Simulation summary

Formula; Symmetry; Case; Theory; Remark; Result; experimental value
CuIn₄AlSe₈; P4̄2m; -; GGA-PBEsol; doubtful: the gap is so narrow that the bands may be inverted; hole effective mass (harmonic mean over directions) 0.231 m₀; -
Fe2AgAl3; P4/mmm; -; HSE06; -; "D(E) averaged from about 0.4 eV below to about 0.4 eV above E_F 0.286 states/eV per atom; spin polarization around the Fermi energy -41.48 %; largest atomic spin magnetic moment 0.638 μ_B"; -
V2TiSiC4; P3m1; -; LDA+SOC; -; D(E) averaged from about 0.2 eV below to about 0.2 eV above E_F 0.551 states/eV per atom; -
RuPtAgAl₃; Amm2; on the lattice of RuPtCuAl3; r2SCAN+SOC; -; D(E) averaged from about 0.2 eV below to about 0.2 eV above E_F 0.431 states/eV per atom; -
Ti₂FeIr₂PdAl₂; P4̄m2; -; AM05; -; "D(E) averaged from about 0.2 eV below to about 0.2 eV above E_F 0.514 states/eV per atom; spin polarization around the Fermi energy 37.27 %; largest atomic spin magnetic moment 0.761 μ_B"; -
TiRuO3; R-3; -; r²SCAN; -; E_f -2.1 eV atom⁻¹; -
Tl2SiCl6; Fm-3m; -; LDA; -; compression modulus 27 GPa; -
SrSc2O4; Cmcm; -; BLYP; doubtful: it includes the strain energy of another functional's geometry; E_f -3.5 eV atom⁻¹; -
Zr₃Ir₂NiZnAl₂; Amm2; on the lattice of Ti3Ir2NiZnAl2; r²SCAN; -; "nearest-neighbor distance averaged over all atoms 2.541 Å; average distance from the Zr site to its 13 nearest neighbors 2.816 Å"; -
Ti₃VC₂Si₂; P3m1; on the lattice of Ti3VC2Ge2; HSE06; -; D(E) averaged from about 0.2 eV below to about 0.2 eV above E_F 0.452 states/eV per atom; -
HfSn₂GeO₈; Cmm2; -; HSE06; -; calculated E_gap 3.7 eV; -
VMoSiGe₃; Cm; -; MS-PBEl; doubtful: it includes the strain energy of another functional's geometry; E_f -0.3 eV atom⁻¹; -
ZnTe; P3m1; -; PBE0+SOC; -; calculated E_gap 2.7 eV; ZnTe (F-43m): band gap = 2.3 eV (300 K)
HfMo3C2N2; P-3m1; -; HSE06; -; D(E) averaged from about 0.2 eV below to about 0.2 eV above E_F 0.149 states/eV per atom; -
Be2TeS; P2/m; -; LDA (VWN); doubtful: it includes the strain energy of another functional's geometry; enthalpy of mixing ΔH_mix from the R3̄m end members BeTe and BeS 36.07 meV per atom; -
TaVCr4Ga2; I4/mmm; -; r²SCAN; "doubtful; without LO-TO splitting"; ω_max(Γ) 294 1/cm; -
NaLaRuH₆; F4̄3m; -; GGA-PBEsol; -; compression modulus 63 GPa; -
ScAgPdIn; F4̄3m; -; optB88-vdW; -; V/N 19 Å³/atom; -
GaAl₆N₃As₄; R3m; -; PET-MAD-S 1.6 (machine-learned potential); without LO-TO splitting; ω_max(Γ) 723 1/cm; -
L12 Pt3Fe; Pm-3m; -; PET-OMat-S (machine-learned potential); -; maximum phonon frequency at Γ (simulation cell) 205.7 1/cm; -
TiMoRu₃Co₃; P4̄m2; -; HSE06; -; D(E) averaged from about 0.2 eV below to about 0.2 eV above E_F 0.568 states/eV per atom; -
CsNaO₂Cl; Cm; -; WC; doubtful: it includes the strain energy of another functional's geometry; E_f -1.2 eV atom⁻¹; -
CsCaIrH6; F-43m; -; rev-vdW-DF2; doubtful; hole effective mass (harmonic mean over directions) 7.122 m₀; -
Sc₄HfRu; P4/mmm; -; r²SCAN; -; V/N 22 Å³/atom; -
In₄AlGaP₂As₄; Cm; -; GGA-PBEsol; without LO-TO splitting; ω_max(Γ) 349 1/cm; -
Cu₂ZnGeS₂Se₂; Fmm2; -; GGA-PBEsol; -; min. optical phonon freq. at Γ (imag. as negative) 66.02 1/cm; -
Sc4PAsBi2; P2/m; -; r2SCAN+SOC; -; D(E) averaged from about 0.2 eV below to about 0.2 eV above E_F 0.250 states/eV per atom; -
Ga₄PAs₃; I4̄2m; -; PET-OMAD-S (machine-learned potential); -; E_f -0.3 eV atom⁻¹; -
GaAl₃As₂PSb; Cm; -; optPBE-vdW; -; V/N 25 Å³/atom; -
LaAu₂AgAl₂; P3̄m1; -; r²SCAN; -; ρλ figure of merit for c-axis transport 28.70 10⁻¹⁶ Ω m²; -
Cd₂Zn₂SeTe₃; Pmm2; -; PET-OMat-S (machine-learned potential); -; V/N 31 Å³/atom; -
K₂O; Pnma; -; MACE-MPA-0 (machine-learned potential); -; min. optical phonon freq. at Γ (imag. as negative) 53.34 1/cm; -